crystal	system	functional	remark	result
F-covered monoclinic HfO$_{2}$($\bar{1}$11), 18.3 F atoms/nm²	ligand transfer F* + PCl3 → Cl* + PFCl2, which hands Cl to a top Hf atom (originally bonded to 5 F and 3 O), 1.31 nm^2 surface supercell	transition-state theory on HSE06-D3(BJ)//r2SCAN+rVV10	r2SCAN+rVV10 missed its lab check on barriers; a lower path may exist; the starting site has a lower form; the surface is metastable, as it has a lower form	base-10 logarithm of the forward rate per unoccupied site in s⁻¹, from the gas at 1 Torr, 150 °C -12.3; base-10 logarithm of the forward rate per unoccupied site in s⁻¹, from the gas at 1 Torr, 250 °C -9.9; base-10 logarithm of the forward rate per unoccupied site in s⁻¹, from the gas at 1 Torr, 350 °C -8.2; base-10 logarithm of the forward rate constant in s⁻¹ at 150 °C, with the adsorbed state as the initial state -7.8; base-10 logarithm of the forward rate constant in s⁻¹ at 250 °C, with the adsorbed state as the initial state -4.0; base-10 logarithm of the forward rate constant in s⁻¹ at 350 °C, with the adsorbed state as the initial state -1.4
rutile TiO$_{2}$	Ru atom occupying a Ti lattice site (RuTi), charge +1, spin 3/2, about D2h symmetry, nucleus: Ru with 6 O at 1.92 to 1.96 Å, part of the defect and with the most spin	DD-PBE0 on HSE06 geometries	transition-metal guests' couplings missed their lab check; the orbital term is left out, and may be large	one third of the trace of the ¹⁰¹Ru hyperfine tensor 62.4 MHz; axial component b of the ¹⁰¹Ru hyperfine tensor (A∥ = A$_{iso}$ + 2b) 1.15 MHz
OH-terminated amorphous InGaZnO$_{4}$ (6.9 OH nm⁻²)	band of the antisymmetric Al-C stretch of CH3 bonded to Al (mixed with the skeletal bend at Al bonded to two C and two O; one mode per cell) at the reacting site after the step O-H* + AlMe3 → O-AlMe2* + CH4, supercell cross-section 1.2 nm²	rev-vdW-DF2	such values missed their lab check in r2SCAN+rVV10; one small patch, and a learned potential made the glass; the product may have lower forms	harmonic wavenumber 662 cm⁻¹
Pbcn Hf$_{0.5}$Zr$_{0.5}$O$_{2}$ (100) slab in vacuum (6 cation layers)	top and bottom each with 1 NH instead of O per 30 Å² cell, alternating atomic layers of Hf and Zr, (hkl) in the 4.9 × 5.7 × 5.2 Å setting	r2SCAN+rVV10	not checked against measurements; the bare film is only metastable; it may have no barrier to the lower form; only metastable	reaction energy ΔE per replacement of O with NH on the pristine film, consuming NH$_{3}$ and releasing H$_{2}$O (negative if favourable) 1.119 eV